First-principles data

- monoclinic hafnia, B interstitial defect (B(i)), charge 0, spin 1/2, about C1 symmetry, nucleus: Hf with 7 O at 2.06 to 2.36 Å and 1 B at 2.39 Å, 2.39 Å from the atom with the most spin: HSE06 hybrid DFT (remark: hardly checked against measurements for such a metal; this charge is never the stable one; the orbital term is left out, and may be large; the isotropic part lacks core polarization) isotropic component of the ¹⁷⁷Hf hyperfine tensor -24.6 MHz, ¹⁷⁷Hf anisotropic hyperfine parameter b (A∥ = a + 2b) -0.86 MHz